Computed values

Si<sub>2</sub>Cl<sub>6</sub>(ads) → SiCl<sub>2</sub>SiCl<sub>3</sub>(ads) + Cl(ads) on Si-terminated CoSi<sub>2</sub>(111), iPr-amd-precovered at 1.3 nm⁻² (1.49 nm² cell, iPr-amd: N,N'-diisopropylacetamidinate) was studied in rev-vdW-DF2 (remark: this method missed its lab check on clean surfaces' barriers; the clean surface's cell may differ in width), where its coverage-induced shift of the transition-state energy from its clean-surface value, both relative to the gas phase equals -0.27 eV.

Within DFT-r2SCAN, Si (Fd-3m) with Be on 0.781% of the Si sites (3.9×10²⁰ cm⁻³) (periodic array of neutral dopants, at the undoped r2SCAN lattice, no spin-orbit coupling) (remark: not checked against measurements) is found to have a Bloch character of the unfolded band at the Fermi energy of 62 %, a Be-projected weight of the band at E<sub>F</sub> of 6.7 % and a contribution of the replaced host atom to the band at the Fermi surface before doping of 0.8 %.

A free-standing 1.82 nm thick (110) film of TiSi2 (Cmcm) (32 atomic layers, both faces Si-terminated and cut 0.40 Å above the next Si layer) was studied in PBEsol on rescaled r2SCAN geometries (remark: not checked against measurements), where its energy per atom relative to the bulk crystal at 0 K (excess atoms referenced to diamond-structure Si) equals 0.179 eV/atom and its excess energy per unit nominal surface area at 0 K with diamond-structure silicon as the reference for surplus atoms equals 1.87 J/m2.

Within HSE06 on r2SCAN geometries, P-site Sb in the core of the 30° P-core Shockley partial in indium phosphide (InP) (F-43m) (Burgers vector 1/6⟨112⟩, line along ⟨110⟩, glide plane (111), core structure: glide set, with its core atoms paired along the line, one defect per 16.7 Å of line) (remark: the same calculation in r2SCAN missed its lab check in Si) is found to have a segregation energy to the dislocation with E<sub>F</sub> at VBM + 0.55 eV, sign chosen so that positive means attraction of 0.27 eV and a segregation energy to the dislocation with E<sub>F</sub> at VBM + 1.29 eV, sign chosen so that positive means attraction of 0.31 eV.

Within r2SCAN ΔSCF on r2SCAN+rVV10 geometries, a Cl atom (bonded to Ta, and to Hf of the surface; one of 2 alike) of intact adsorbed TaCl5 on a-HfO<sub>2</sub> (6.7 F/nm²) (0.84 nm⁻² coverage) (remark: not checked against measurements; one small patch, and a learned potential made the glass; the surface is metastable, as it has a lower form) is found to have a core-level Cl 2p3/2 binding-energy shift relative to Cl bonded to Ta in gaseous TaCl<sub>5</sub>, a mean over 5 such atoms of -0.64 eV, a Cl 2p3/2 CLS, initial-state component, relative to Cl bonded to Ta in TaCl<sub>5</sub>(g), 5-atom mean of 0.34 eV and a final-state part of the Cl 2p3/2 XPS binding-energy shift relative to Cl bonded to Ta in isolated TaCl<sub>5</sub>, mean over 5 such atoms of -0.98 eV.

Pd on Ti's site in tetragonal SrTiO3 (I4/mcm) (net spin 1 μB at charge -1 and 2 μB at charge -2) was studied in DD-r2SCAN (remark: depends on the cell's size; may include a distortion of the host itself; such barriers missed their lab check, and real ones can be far lower), where its activation barrier for capture of an electron at charge -1, Marcus model equals 0.01 eV and its non-radiative hole-capture barrier by Marcus theory, starting from charge state -2 equals 0.27 eV.

Within r2SCAN+rVV10, the etch step CH3Cl(g) → CH3 (on 1 Al and 2 Ru) + Cl (on 2 Ru) (CH3Cl breaking its C-Cl bond) on bare RuAl(110) (1.00 nm² cell) (remark: not checked against measurements; r2SCAN+rVV10's magnetism here may be an artefact) is found to have an adsorption energy of the reactant in the initial state, negative when bound of -0.79 eV.

Cleavage along a (100) plane decorated with O interstitials in titanium nitride (TiN) (Fm-3m) (O at 2.79 atoms per nm² = 1 per 4 primitive cells of the plane, no net charge, fracture between atomic planes spaced 2.12 Å, Ti+N-terminated on both sides) was studied in RPBE on rescaled r2SCAN geometries (remark: not checked against measurements), where its relaxed ΔW<sub>sep</sub> per O atom (bulk-to-surface E<sub>seg</sub>, negative if embrittling) equals -4.83 eV, its relative change in relaxed work of separation with respect to the pure crystal equals -103.7 % and its energy per unit cross-sectional area to cleave into two relaxed surfaces equals -0.075 J/m2.

A surface O atom (bonded to Zn, and to C of the adsorbate; accepting an H bond from O; 0.7 Å above the adsorbate-free surface's top heavy atom) beside reacted HCOOH (split into OH (on Zn) and CHO (on O and Zn)) on hydroxylated wurtzite ZnO(0001), with 5.6 bridging OH per nm² (coverage 0.92 per nm²) was studied in HSE06 ΔSCF on r2SCAN+rVV10 geometries (remark: the slab has an unscreened polarization field; the slab's own field lowers the top's lines by roughly 0.2 eV against the substrate's; other products may be lower), where its O 1s core-level binding energy (CLBE, from the surface's pre-adsorption vacuum level, aligned to one measured peak) equals 535.63 eV and its XPS chemical shift of O 1s from the substrate component equals 2.52 eV.

rutile TiO2 with 1 Mg for Ti and 1 O vacancy in 8 formula units (lowest arrangement found, (110) film clamped to the lattice of SnO2, space group P1) was studied in DFT (LDA) (remark: not checked against measurements; for one orientation of the dopants; the film keeps a shear from its dopants' order), where its in-plane strain ε<sub>a</sub> imposed through the basal lattice constant (tensile > 0) equals 3.50 % and its ε<sub>in</sub>-plane imposed through lattice constant c (tensile strain positive) equals 8.13 %.

A defect pair of oxygen-site sulfur and silicon-site tin in α-quartz silica (P3<sub>2</sub>21) (charge +3, spin 1/2, about C1 symmetry, nucleus: O with 1 S at 1.55 Å and 1 Si at 1.74 Å, 1.55 Å from the atom with the most spin) was studied in r2SCAN on HSE06 geometries (remark: in a test radical the isotropic part was over 25% off the all-electron value), where its isotropic hyperfine interaction with the oxygen-17 nucleus equals -27.2 MHz and its anisotropic part b of the ¹⁷O hyperfine interaction (A∥ = a<sub>iso</sub> + 2b) equals -26.9 MHz.

Within PBEsol on r2SCAN+rVV10 geometries, a perovskite CaTiO<sub>3</sub> supercell of 8 formula units with 1 Ti replaced by W and 1 Ca removed (zero-stress geometry in P1, lowest-energy atomic arrangement found, axes chosen so that a<sub>pc</sub> ≤ b<sub>pc</sub> ≤ c<sub>pc</sub>) (remark: not checked against measurements) is found to have a mean Born dynamical charge of tungsten in the a direction of 8.61 e, a site-averaged b-axis Born effective charge of tungsten of 8.38 e, an average Born effective charge of W along the c axis of 8.41 e, a mean Born dynamical charge of oxygen in the a direction of -3.10 e, a site-averaged b-axis Born effective charge of oxygen of -3.03 e and an average Born effective charge of O along the c axis of -3.08 e.

A defect pair of oxygen-site carbon and lithium at an interstitial site in β-gallium(III) oxide (C2/m) (S = 1/2 center of charge 0 and roughly C1 symmetry, on the O site coordinated by 4 Ga at 2.01 Å on average) was studied in r2SCAN on HSE06 geometries (remark: this charge is never the stable one), where its N↑ − N↓ summed over all C atoms equals 0.67 electrons, its N↑ − N↓ summed over all Ga atoms equals 0.10 electrons, its N↑ − N↓ summed over all Li atoms equals 0.00 electrons and its N↑ − N↓ summed over all O atoms equals 0.23 electrons.

F on O's site next to Y on Hf's site in HfSiO4 (I41/amd) (charge +1, spin 1/2, about Cs symmetry, nucleus: O with 1 Si at 1.61 Å, 1 Y at 2.20 Å and 1 Hf at 2.23 Å, 2.98 Å from the atom with the most spin, mean of 2 alike) was studied in DFT-HSE06 (remark: the sign means little, as η is near 1), where its ¹⁷O nuclear quadrupole coupling e²Qq/h equals -2.42 MHz and its asymmetry parameter of the electric-field-gradient (EFG) tensor equals 0.91.

Within BEEF-vdW on rescaled rev-vdW-DF2 geometries, inward diffusion of S at the Ni/Si-terminated NiSi(111) surface (axes b < a < c, 1.3 S atoms/nm², from its most stable site up to 2.15 Å deep to that 2.15 to 4.3 Å deep) (remark: not checked against measurements; a whole plane shifted sideways, so it may depend on the slab's size; metastable, as a structure with a displaced host atom lies over 1 eV lower; the saddle leads to a state with a displaced host atom; not the effective barrier, as the route passes a lower minimum that would trap the atom) is found to have a saddle-point energy relative to the initial site, ZPE not included of 0.00 eV.

Within detailed balance with unit sticking on r2SCAN+rVV10//rev-vdW-DF2, adsorbed Ru(CO)<sub>5</sub> on Ru(0001) (remark: the same calculation in rev-vdW-DF2 missed its lab check on binding energies; a ligand is bound by another atom than usual; some starts fell apart, so it may be short-lived) is found to have a log10 of the rate constant for desorption in s⁻¹ at 200 °C of -37.0, a log10 of the rate constant for desorption in s⁻¹ at 300 °C of -27.1 and a log10 of the rate constant for desorption in s⁻¹ at 400 °C of -20.2.

the dissociation of adsorbed CH<sub>3</sub>OH into adsorbed CH<sub>3</sub>O and H on CH<sub>2</sub>CHCH<sub>2</sub>-precovered Ir(211) (1.8 CH<sub>2</sub>CHCH<sub>2</sub> per nm²) (1.09 nm² surface supercell) was studied in RPBE//rev-vdW-DF2, where its forward barrier E<sub>a</sub>,fwd, referenced to the adsorbed reactant equals 0.44 eV, its reverse barrier height, E<sub>b</sub>,rev, from products at infinite separation on the surface equals 1.16 eV and its coverage-induced shift of the transition-state energy from its clean-surface value, both relative to the gas phase equals 0.15 eV.

As-doped ZnSe (F-43m, 6.9×10²⁰ cm⁻³, 3.12% of Se sites substituted) (neutral dopants on a regular lattice, r2SCAN cell of the dopant-free crystal, SOC off) was studied in LAK on r2SCAN geometries (remark: not checked against measurements), where its magnetic moment per impurity atom equals 0.46 μ_B, its magnetisation projected onto the As atom equals 0.08 μ_B and its spin moment on the atoms adjacent to As equals 0.04 μ_B.

a free-standing (111) film of 6 cation layers cut from brookite (Pbca) TiO2 (indexed on a 9.2 × 5.4 × 5.1 Å cell, bare) was studied in one-shot HSE06 on r2SCAN+rVV10 orbitals and geometries (remark: not checked against measurements; one-shot gaps come out too wide in this compound; the k-mesh can miss a band edge), where its electron affinity E<sub>vac</sub> − E<sub>C</sub> (avg. of both sides) equals 4.00 eV and its calculated band-gap energy (counting any surface states) equals 4.3 eV.

Within r2SCAN+rVV10, Co_3 on fully CH<sub>3</sub>-terminated Si(111) (one CH<sub>3</sub> on each top Si atom) (most stable flat-lying geometry) (remark: may include a change of the surface itself; an atom lies within the surface; the lowest form lies wholly beneath the top layer; the flat form isn't level) is found to have a shortest distance to a surface Si atom of 2.23 Å, a net Hirshfeld spin moment of the cluster of 2.8 μ_B and a cluster adhesion energy referenced to the unrelaxed gas-phase cluster in its supported shape (positive means bound) of 8.03 eV.

An O atom (bonded to 2 Ga and 1 Zn at 1.87 to 2.02 Å) (the lower in coupling of 2 such) in amorphous gallium-zinc oxide (2:1 Ga:Zn) (undefected host, quenched structure no. 8) was studied in LAK on r2SCAN geometries (remark: such values missed their lab check; a learned potential made the glass; the sign means little, as η is near 1), where its ¹⁷O NMR quadrupolar coupling parameter C_Q equals 3.22 MHz.

A C atom (bonded to 3 H and Al; one of 2 alike) of intact adsorbed AlMe2(OiPr) on clean Cu(111) surface (0.67 nm⁻² coverage) was studied in PBEsol ΔSCF on r2SCAN+rVV10 geometries (remark: its lab check passed, but had no case like this), where its E<sub>B</sub>(C 1s) (E<sub>F</sub> = 0, calibrated to one experimental line) equals 282.88 eV.

Within HSE06 on r2SCAN geometries, an O atom (bonded to 1 In, 1 Ga and 1 Zn; 3.50 Å from the defect) at an O vacancy holding one H (charge -1; as H on metal; the missing O was bonded to 2 In and 2 Zn; nearest metals Zn at 1.7 Å, Zn at 1.9 Å, In at 2.4 Å, Zn at 2.5 Å and Ga at 3.2 Å) in amorphous 3:1:1 indium-gallium-zinc oxide (remark: such values missed their lab check; a learned potential made the glass; it may ionize in a larger cell; metals trap two of the electrons, and in HSE06 such forms are almost never as stable as charge +1; includes a lasting rearrangement of the glass) is found to have a ¹⁷O NMR quadrupolar coupling parameter C_Q of 4.86 MHz.

The O atom (of those within 4 Å) whose 1s level changes most at an O vacancy holding one H (charge -1; with two electrons trapped on metals) in amorphous InGaZnO<sub>4</sub> with a low mass density of 5.24 g cm⁻³ was studied in HSE06 on r2SCAN geometries (remark: such values missed their lab check; a learned potential made the glass; some sites may ionize in a larger cell; some sites include a lasting rearrangement of the glass; most sites are probably less stable than at charge +1), where its unsigned ¹⁷O QCC (C_Q), avg. of 30 sites equals 3.98 MHz, its minimum absolute nuclear quadrupole coupling constant C_Q of oxygen-17 among 30 sites equals 1.60 MHz, its 30-site maximum of the magnitude of C_Q = eQV_zz/h for O-17 equals 6.31 MHz, its 1σ width of the distribution of oxygen-17 quadrupolar coupling (C_Q) magnitudes over 30 sites equals 1.33 MHz and its ¹⁷O C_Q magnitude (mean of the 3 sites with 1 Ga and 2 Zn neighbors) equals 4.92 MHz.

An ordered monolayer of the thiol C6H5F9S (R-SH → RS* + ½ H2, R = 1H,1H,2H,2H-perfluorohexyl) on bare NiAl(110) was studied in BEEF-vdW on rev-vdW-DF2 geometries (remark: this kind of calculation missed its lab check), where its coverage Γ of lowest E per molecule (tested at 2.47, 2.89 and 3.46) equals 3.46 molecules/nm².

Within DFT-PBEsol, wurtzite GaN with Mg on 25% of the cation sites and Ge on 25% of the cation sites (stress-free, one quasi-random Ga24Mg12Ge12N48 cell, lowest unconstrained path found for polarization reversal in 48 formula units) (remark: not checked against measurements) is found to have a switching barrier E<sub>b</sub> of 99.6 meV per formula unit.

A defect pair of gallium-site calcium and nitrogen-site fluorine in wurtzite gallium nitride (P6<sub>3</sub>mc) (charge 0, spin 1/2, about C1 symmetry, nucleus: N with 4 Ga at 1.93 to 1.95 Å, 4.84 Å from the atom with the most spin) was studied in r2SCAN on HSE06 geometries (remark: this charge is never the stable one; in a test radical the isotropic part was over 25% off the all-electron value), where its a<sub>iso</sub>(¹⁴N) equals 5.75 MHz and its dipolar hyperfine coupling T of ¹⁴N (A∥ = A<sub>iso</sub> + 2T) equals 0.55 MHz.

Within r2SCAN with HSE06 band edges, interstitial Li in InAlP2 (P-4m2) (in the growth that favours it most, with chemical potentials relative to the elements of -0.98 eV for Li) (remark: a lower state may be missing; not checked against measurements) is found to have an E<sub>f</sub>(q = +1, E<sub>F</sub> = E<sub>VBM</sub>) of -0.70 eV and a defect formation energy at mid-gap of 0.44 eV.

Within binary-encounter-Bethe (BEB) theory on G0W0 levels//ωB97X-D3(BJ), gaseous SiMe2(NH2)2 (name: diaminodimethylsilane) (remark: not checked against measurements) is found to have a total ionisation cross section σ<sub>ion</sub> for 70 eV electrons of 15.5 Å², a total ionisation cross section σ<sub>ion</sub> for 100 eV electrons of 15.0 Å², a total ionisation cross section σ<sub>ion</sub> for 200 eV electrons of 11.8 Å², a total ionisation cross section σ<sub>ion</sub> for 500 eV electrons of 6.82 Å² and a total ionisation cross section σ<sub>ion</sub> for 1000 eV electrons of 4.11 Å².

Ta-vacancy diffusion along the (0001) twin boundary in WC-type TaN was studied in DFT-r2SCAN (remark: not checked against measurements), where its migration energy barrier in the [11-20] direction equals 3.79 eV, its migration energy barrier in the [-1100] direction equals 3.79 eV, its excess migration barrier over bulk for the easiest direction equals 1.73 eV and its migration barrier in the easiest direction minus the bulk's, plus the segregation energy equals 0.73 eV.

Gold at an interstitial site in alpha-aluminum oxide (R-3c) (charge-state-specific ground-state geometry) was studied in DFT-r2SCAN (remark: not checked against measurements), where its lowest eigenvalue of the elastic dipole tensor in charge state +1, with the Fermi level at the VBM (positive for lattice expansion) equals 29.5 eV, its median eigenvalue of P<sub>ij</sub> for q = +1 and E<sub>F</sub> = E<sub>v</sub> (positive = lattice expansion) equals 34.0 eV and its largest eigenvalue of the defect force-dipole tensor at charge +1, with the Fermi level at the valence band edge (positive when the defect expands the lattice) equals 52.1 eV.

the transition state of the gas-phase abstraction Ir(Me-amd)(CO)2 + OH → Ir(CH3NC(CH2)NCH3)(CO)2 + H2O (doublet path; Me-amd: N,N'-dimethylacetamidinate) was studied in ωB97X-D3(BJ), where its d(C–H) of the breaking bond equals 1.47 Å, its bond order (Mayer) of the C–H bond undergoing cleavage equals 0.50, its length of the developing oxygen–hydrogen bond equals 1.23 Å and its Mayer's bond order for the nascent oxygen-hydrogen bond equals 0.47.